{"compound": "LiSrCrF₆", "space_group": "P312", "method": "r2SCAN + spin-orbit coupling", "MAE density [MJ/m³]": 0.0029, "MAE [meV per magnetic atom]": 0.0022}
{"compound": "K₂Hg₂NiBr₈", "space_group": "C2/m", "method": "r2SCAN+U+rVV10", "electron DOS effective mass [mₑ]": 4.0, "CB effective density of states at room temperature [per cm³]": 2e+20, "E(next same-spin CB) − E(lowest CB) [eV]": 0.16, "mh* [mₑ]": 2.8, "density-of-states mass md* for holes [mₑ]": 5.6, "valence-band effective DOS at room temperature [per cm³]": 3.4e+20}
{"compound": "gurimite (barium orthovanadate)", "system": "Pm_{Ba} defect, 6c site (0, 0, 0.21), most favorable growth conditions for this defect", "method": "r2SCAN with HSE06 band edges", "defect formation energy at mid-gap [eV]": -0.05}
{"compound": "K₂CrF₈", "space_group": "C2/m", "method": "r2SCAN", "electron effective mass m* [mₑ]": 19.00}
{"compound": "non-crystalline In₁₉Te₈₁", "method": "r2SCAN+rVV10", "formation energy [eV/atom]": -0.098}
{"compound": "TaMn₃Ni₁₂", "space_group": "P4/mmm", "method": "r2SCAN + spin-orbit coupling", "MAE density [MJ/m³]": -0.053, "MAE [meV per magnetic atom]": -0.0060}
{"compound": "Mg₃Si₉B₃₆C", "space_group": "R3m", "system": "T = 600 K", "method": "r2SCAN", "median group velocity of heat-carrying phonons [km/s]": 2.0}
{"compound": "tungstia (WO₃)", "space_group": "P4̄2₁m", "system": "Nb_{W} defect, growth conditions giving the lowest defect formation energy", "method": "r2SCAN with HSE06 band edges", "remark": "The perfect crystal gains by a distortion that a defect or a carrier set off in another calculation, so it is probably unstable at 0 K, and these numbers are for the undistorted form", "formation energy (charge -1, Fermi level at VBM) [eV]": 2.43}
{"compound": "Sr₅Pd₂Au₂", "space_group": "Cmce", "method": "r2SCAN", "electric field gradient Vzz at Au [×10²¹ V/m²]": -1.60, "Au-site field-gradient asymmetry parameter": 0.21}
{"compound": "La₆GeN₄", "space_group": "Cmcm", "method": "r2SCAN", "formation energy from the elements [eV/atom]": -1.31}
{"compound": "TiOsP", "space_group": "P-62m", "method": "r2SCAN", "magnitude of the Os quadrupole coupling constant [MHz]": 66.0, "highest NQR transition frequency for Os [MHz]": 33.6}
{"compound": "LuFePoO₆", "space_group": "P3̄1c", "method": "r2SCAN + spin-orbit coupling", "MAE [meV per magnetic atom]": 0.015}